Task: estimate the r²SCAN+rVV10 result for polar orthorhombic (Pca21) Hf$_{0.5}$Zr$_{0.5}$O$_2$ with Ti on 6.25% of the cation sites (biaxially strained (+3%) (111) film, single Hf$_{15}$Zr$_{15}$Ti$_2$O$_{64}$ SQS, coherent polarization reversal through the tetragonal structure).
Answer: mean anion–cation relative displacement 0.441 Å and path-averaged effective charge of an anion -1.93 e

Task: estimate the r²SCAN+rVV10 result for wurtzite AlN with 25% Ca and 25% Si on the cation sublattice (no applied stress, one quasirandom Al$_{24}$Ca$_{12}$Si$_{12}$N$_{48}$ supercell, single-domain homogeneous reversal by way of the h-BN-type structure).
Answer: mean anion–cation relative displacement 1.138 Å and path-averaged effective charge of an anion -3.04 e

Task: estimate the r²SCAN+rVV10 result for polar orthorhombic (Pca21) ZrO2 with Al on 6.25% of the cation sites and compensating vacancies on 1.56% of the O sites ((001) film at -1% biaxial strain, one quasi-random Zr30Al2O63 cell, uniform polarization reversal through the tetragonal structure).
Answer: mean anion–cation relative displacement 0.474 Å and path-averaged effective charge of an anion -2.02 e

Task: estimate the r²SCAN+rVV10 result for the polar o-phase of ZrO$_2$ (Pca2_1) with Ge substituting 3.12% of the cations and 1.56% of the O sites left vacant without charge compensation (unstressed, one Zr$_{31}$GeO$_{63}$ SQS, uniform polarization inversion, polar → tetragonal → reversed polar).
Answer: mean anion–cation relative displacement 0.508 Å and path-averaged effective charge of an anion -2.01 e